Computed values

Formula, Space group, System, Functional, Remark, Isotropic hyperfine coupling constant of ¹⁷⁷Hf [MHz], ¹⁷⁷Hf anisotropic hyperfine parameter b (A∥ = a + 2b) [MHz]
orthorhombic hafnium oxide, "Pca21, No. 29", "lanthanum-on-hafnium substitution, charge +1, spin 1, about C1 symmetry, nucleus: Hf with 7 O at 2.02 to 2.23 Å, 2.19 Å from the atom with the most spin", HSE06 hybrid DFT, "a lower, rearranged state exists; the defect's images may have set the spin's place; the electron may be partly the host's own; the isotropic part lacks core polarization", -11.6, -0.39